Pt6B (platinum boride) (C2/c) by r2SCAN meta-GGA => elastic constant C44 17.4 GPa, elastic constant C55 20.7 GPa, elastic constant C66 10.6 GPa, elastic constant C15 -3.2 GPa, elastic constant C25 3.9 GPa, elastic constant C35 -0.9 GPa
Mn4ZnGaC2 (P-6m2) by r2SCAN meta-GGA => elastic constant C11 288 GPa, elastic constant C12 75.6 GPa, elastic constant C13 83.6 GPa, elastic constant C33 283 GPa, elastic constant C44 101 GPa
Na2SbF5 (P2_12_12_1) by r2SCAN meta-GGA => elastic constant C11 43.3 GPa, elastic constant C12 18.2 GPa, elastic constant C13 9.0 GPa, elastic constant C22 39.4 GPa, elastic constant C23 12.5 GPa, elastic constant C33 32.7 GPa
intermetallic Sr2CaAu6 (P6/mmm) by r2SCAN meta-GGA => elastic constant C11 119 GPa, elastic constant C12 94.9 GPa, elastic constant C13 35.9 GPa, elastic constant C33 56.2 GPa, elastic constant C44 20.1 GPa
CsCl-type ErZn by r2SCAN meta-GGA => elastic constant C11 104 GPa, elastic constant C12 53.9 GPa, elastic constant C44 53.2 GPa
Ba2Ga2Ge2P (C2/m) by r2SCAN meta-GGA => elastic constant C46 -6.9 GPa
InRuF6 (indium ruthenium fluoride) (C2/m) by r2SCAN+rVV10 => elastic constant C11 157 GPa, elastic constant C12 3.9 GPa, elastic constant C13 107 GPa, elastic constant C22 53.7 GPa, elastic constant C23 12.8 GPa, elastic constant C33 158 GPa
intermetallic Y4Pd12Al (Im-3m) by r2SCAN meta-GGA => elastic constant C11 197 GPa, elastic constant C12 108 GPa, elastic constant C44 45.3 GPa
PrTl (Pm-3m) by r2SCAN meta-GGA => elastic constant C11 66.8 GPa, elastic constant C12 51.3 GPa, elastic constant C44 32.2 GPa
TiV5Ir2 (P-4m2) by r2SCAN meta-GGA => elastic constant C11 459 GPa, elastic constant C12 140 GPa, elastic constant C13 137 GPa, elastic constant C33 436 GPa, elastic constant C44 100 GPa, elastic constant C66 105 GPa
C8H18N10S2 (P-1) by r2SCAN+rVV10 => elastic constant C24 1.0 GPa, elastic constant C25 7.0 GPa, elastic constant C26 1.7 GPa, elastic constant C34 0.1 GPa, elastic constant C35 1.4 GPa, elastic constant C36 0.4 GPa
intermetallic SrSc2Pd3 (P4/mmm) by r2SCAN meta-GGA => elastic constant C11 117 GPa, elastic constant C12 69.1 GPa, elastic constant C13 56.7 GPa, elastic constant C33 135 GPa, elastic constant C44 26.2 GPa, elastic constant C66 34.1 GPa
betaII-Li2FeSiO4 by r2SCAN+U => elastic constant C11 245 GPa, elastic constant C12 75.4 GPa, elastic constant C13 73.1 GPa, elastic constant C22 142 GPa, elastic constant C23 47.4 GPa, elastic constant C33 147 GPa
MgAu5Te (magnesium gold telluride) (P4/mmm) by r2SCAN meta-GGA => elastic constant C11 122 GPa, elastic constant C12 88.6 GPa, elastic constant C13 87.5 GPa, elastic constant C33 145 GPa, elastic constant C44 18.1 GPa, elastic constant C66 28.4 GPa
Zr4CoGe3 (zirconium cobalt germanide) (Pm) by r2SCAN meta-GGA => elastic constant C44 113 GPa, elastic constant C55 76.8 GPa, elastic constant C66 63.2 GPa, elastic constant C15 -5.9 GPa, elastic constant C25 7.9 GPa, elastic constant C35 6.5 GPa
BiPt3O6 (bismuth platinum oxide) (Cmmm) by r2SCAN meta-GGA => elastic constant C11 335 GPa, elastic constant C12 176 GPa, elastic constant C13 162 GPa, elastic constant C22 310 GPa, elastic constant C23 169 GPa, elastic constant C33 235 GPa
In2SnSbTe4 (P2/m) by r2SCAN+rVV10 => elastic constant C44 36.5 GPa, elastic constant C55 35.9 GPa, elastic constant C66 23.9 GPa, elastic constant C15 -16.7 GPa, elastic constant C25 17.0 GPa, elastic constant C35 -0.7 GPa
Ag3SiP7 (P21/m) by r2SCAN meta-GGA => elastic constant C44 31.2 GPa, elastic constant C55 25.0 GPa, elastic constant C66 53.0 GPa, elastic constant C15 13.1 GPa, elastic constant C25 -11.8 GPa, elastic constant C35 3.2 GPa
BiSn2Te4 (bismuth tin telluride) (Fdd2) by r2SCAN+rVV10 => elastic constant C11 65.7 GPa, elastic constant C12 31.5 GPa, elastic constant C13 29.1 GPa, elastic constant C22 55.7 GPa, elastic constant C23 27.1 GPa, elastic constant C33 48.2 GPa
La3YPt4 (P-1) by r2SCAN meta-GGA => elastic constant C44 30.1 GPa, elastic constant C55 27.4 GPa, elastic constant C66 18.8 GPa, elastic constant C14 -1.6 GPa, elastic constant C15 -4.5 GPa, elastic constant C16 -4.9 GPa
LaScS3 (lanthanum scandium sulfide) (Pnma) by r2SCAN meta-GGA => elastic constant C11 88.2 GPa, elastic constant C12 60.0 GPa, elastic constant C13 56.8 GPa, elastic constant C22 148 GPa, elastic constant C23 55.6 GPa, elastic constant C33 141 GPa
intermetallic Ni3Ga2Al (P-3m1) by r2SCAN meta-GGA => elastic constant C11 298 GPa, elastic constant C12 132 GPa, elastic constant C13 103 GPa, elastic constant C33 327 GPa, elastic constant C44 52.8 GPa, elastic constant C14 41.9 GPa
Si3PH9 (P2_1/c) by r2SCAN+rVV10 => elastic constant C44 6.1 GPa, elastic constant C55 5.0 GPa, elastic constant C66 4.9 GPa, elastic constant C15 0.4 GPa, elastic constant C25 -0.8 GPa, elastic constant C35 1.8 GPa
C8H10Br3Cu2NO2 (P-1) by r2SCAN+rVV10 => elastic constant C11 45.1 GPa, elastic constant C12 13.4 GPa, elastic constant C13 11.4 GPa, elastic constant C22 17.2 GPa, elastic constant C23 15.2 GPa, elastic constant C33 19.2 GPa